Calculated properties

| Formula | Space group | Theory | Remark | Formation energy [eV per atom] |
|---|---|---|---|---|
| uranium cobalt silicide (UCo₅Si₃) | P4/mmm | HSE06 | doubtful: it includes the strain energy of another functional's geometry | -0.52 |